monoclinic zinc titanium niobium oxide (ZnTiNb2O8) [No. 3] by DFT (r2SCAN) → shear modulus G 67 GPa, modulus of elasticity 180 GPa
monoclinic bismuth iridium oxide (Bi5Ir2O12) [No. 12] by r²SCAN+DMFT at 600 K → resistivity change with the assumed scattering rate scaled by 0.1 78 %
triclinic AuPS4 [No. 2] by r²SCAN with independent particles and HSE06's gap, at 589 nm → birefringence at 589 nm (if below the direct band gap) 1.030, index of refraction at λ = 589 nm (if hν is below the direct bandgap) 2.80
rhombohedral LiCr(CO3)2 [No. 148] by r²SCAN+U (remark: the magnetic order is undecided) → net magnetic moment μ 0.30 μB/atom
cubic ruthenium silicide (Ru3Si7) [No. 229], (110) face by DFT (r2SCAN) → E_vac − EF 4.63 eV
orthorhombic FeB2 (iron diboride) [No. 62], temperature: 300 by hybrid DFT (HSE06) → largest principal value of the lattice thermal conductivity tensor at 300 K (HSE06, phonon BTE) 57.29 W m⁻¹ K⁻¹, orientation-averaged phonon thermal conductivity at 300 K excluding phonon-isotope scattering (BTE with the HSE06 hybrid functional) 57.90 W m⁻¹ K⁻¹, 4ph share of the total scattering rate of heat-carrying phonons at 300 K (HSE06 phonon BTE) 1.8 %, phonon mean free path at 50% cumulative lattice thermal conductivity at 300 K (BTE, HSE06) 78.6 nm, a-axis lattice thermal conductivity at 300 K (BTE, HSE06) 55.05 W m⁻¹ K⁻¹, κL along b at 300 K (BTE, HSE06) 57.29 W m⁻¹ K⁻¹
rhombohedral yttrium indium oxide (Y3InO6) [No. 148] by r²SCAN, harmonic → r²SCAN maximum phonon frequency ω_max 635 1/cm, softest cell-doubling zone-boundary phonon in r2SCAN (imaginary frequencies given as negative) 71 1/cm, ratio of upper to lower edge energy of the lowest-energy phonon gap with the r2SCAN meta-GGA (taken as 1 if gapless) 1.02, harmonic ρc_v(298 K) from r2SCAN 2.307 MJ/(m³·K)
ThAsSe [P4/nmm] by r²SCAN+rVV10 → volume per atom 24.1 Å^3/atom
orthorhombic Mg3V2O8 (magnesium orthovanadate) [No. 64], temperature: 300 by hybrid DFT (HSE06) → κL along c at 300 K (HSE06, phonon BTE) 8.71 W m⁻¹ K⁻¹
monoclinic BaGe7N10 [No. 7] by DFT (r2SCAN) (remark: without LO-TO splitting) → ω_max(Γ) 981 1/cm
(021) monoclinic Sr4GeN4 surface [No. 15] by DFT (r2SCAN) → IP 1.87 eV
Hg2CdO2(SO4) [P-1] by r²SCAN+rVV10 → bulk modulus K 70 GPa
ScAsS [Pnma], temperature: 300 by Boltzmann equation in the hybrid HSE06 → mean ratio of phonon linewidth to phonon frequency at 300 K from the Boltzmann equation with HSE06 force constants 1.22 %, off-diagonal fraction κOD/κL at 300 K from phonon Boltzmann transport at the HSE06 level 4.10 %
orthorhombic manganese beryllium boride (Mn2BeB2) [No. 65], (111) face by DFT (r2SCAN) → surface energy 2.20 J m⁻²
(111) G-phase Nb6Co16Ge7 surface by DFT (r2SCAN) → surface energy 2.28 J m⁻²
monoclinic hafnium vanadium oxide (HfVO4) [No. 13] by r²SCAN+U with the gap of HSE06, with independent particles → thin-film extinction coefficient (k) at λ = 193 nm 0.75, film refractive index at 193 nm 2.59